AuZn (111) [Pm-3m]/HfTe2 (0001) [P-3m1]; r2SCAN+rVV10; separation work 0.635 J/m2; shortest distance across the interface 2.87 Å; work function difference (AuZn minus HfTe2) -0.177 eV
CdS (10-10) [P63mc]/V2O5 (001) [P21/m]; r2SCAN+rVV10; separation work 0.273 J/m2; shortest distance across the interface 2.32 Å; interface dipole potential -1.09 eV
Sr (10-10) [P63/mmc]/InP (111)A [F-43m], fit 2; r2SCAN+rVV10 (remark: this method failed a lab check: work of separation); separation work 2.13 J/m2
FeSe2 (010) [Pnnm]/CuBSe2 (110) [I-42d]; r2SCAN+rVV10; separation work 1.48 J/m2; shortest distance across the interface 2.08 Å; interface dipole potential 0.0155 eV
Pmmn RuB2(100) on R-3c Al2O3(0001); r2SCAN+rVV10 (remark: this method failed a lab check: work of separation); separation work 1.19 J/m2
SrAgP (10-10) [P63/mmc]/BP (110) [F-43m]; r2SCAN+rVV10; separation work 0.825 J/m2; shortest distance across the interface 2.40 Å; interface dipole potential -1.16 eV
MgF2 (110) [P42/mnm]/Ca3GeO (011) [Imma], fit 4; r2SCAN+rVV10; separation work 1.17 J/m2; shortest distance across the interface 1.94 Å; interface dipole potential 0.728 eV
SnF3 (111) [Fm-3m]/InSiTe3 (0001) [P-31m]; r2SCAN+rVV10; separation work 0.160 J/m2; shortest distance across the interface 3.11 Å; interface dipole potential 0.583 eV
Re (0001) bonded to Mo2N (101); r2SCAN+rVV10; ideal work of separation (W_sep) 4.38 J/m2; metal–substrate work of adhesion Wa (not exceeding 2σ_metal) 4.38 J/m2; contact angle θ 68.4 degrees; separation between the metal and substrate slabs 1.03 Å
Ti (0001) bonded to BaO-terminated BaZrO3 (001); r2SCAN+rVV10 (remark: this method failed a lab check: a work of adhesion's change between two substrates); ideal work of separation (W_sep) 1.44 J/m2; metal–substrate work of adhesion Wa (not exceeding 2σ_metal) 1.44 J/m2; contact angle θ 114 degrees
NbAs2 (20-1) [C2/m]/Xe (111) [Fm-3m], fit 3; r2SCAN+rVV10 (remark: this method failed a lab check: work of separation); separation work 0.185 J/m2
Pm-3m LaPd3(110) on I23 Bi12SiO20(110); r2SCAN+rVV10 (remark: this method failed a lab check: work of separation); separation work 2.24 J/m2
In(101) on Sr-ended SrZrO3(101) (orthorhombic perovskite structure); r2SCAN+rVV10 (remark: this method failed a lab check: a work of adhesion's change between two substrates); ideal work of separation (W_sep) 0.770 J/m2; metal–substrate work of adhesion Wa (not exceeding 2σ_metal) 0.770 J/m2
Sr3SnO (100) [Pm-3m]/Tb (10-10) [P63/mmc], fit 2; r2SCAN+rVV10; separation work 1.64 J/m2; shortest distance across the interface 3.21 Å; work function difference (Sr3SnO minus Tb) -0.170 eV
Im-3m V(100) on I4/m Ta4N5(001); r2SCAN+rVV10; separation work 5.17 J/m2; shortest distance across the interface 1.94 Å; work function difference (V minus Ta4N5) 0.947 eV
CdS (10-10) [P63mc]/MgO (100) [Fm-3m]; r2SCAN+rVV10; separation work 0.425 J/m2; shortest distance across the interface 2.36 Å; interface dipole potential 1.09 eV